First-principles data

Compound & Case & Theory & Remark & Result \\
\hline
bare anatase TiO$_2$(101) slab & ordered monolayer of the phosphonic acid C6H6F9O3P (R-PO(OH)2 → RPO3H* + H*, R = 1H,1H,2H,2H-perfluorohexyl, H* on a surface anion) & optB88-vdW on rev-vdW-DF2 geometries & not checked against measurements; a small difference, which magnifies errors & reaction energy per added molecule (on going from 2.07 to 2.58 per nm², negative if favourable) -3.4 eV; reaction energy per added molecule (on going from 2.58 to 3.45 per nm², negative if favourable) -2.9 eV \\
4H-SiC(0001), with one OH on each top Si atom & ordered monolayer of the aminosilane C16H37NSi (O-H* + R-SiMe2(NMe2) → O-SiMe2R* + HNMe2, R = dodecyl) & BEEF-vdW on rev-vdW-DF2 geometries & not checked against measurements; on the hexagonally stacked one of this polytype's two terraces; a small difference, which magnifies errors; at one density or more, the reference surface relaxed to a lower form & reaction energy per added molecule (on going from 2.44 to 3.05 per nm², negative if favourable) -0.6 eV \\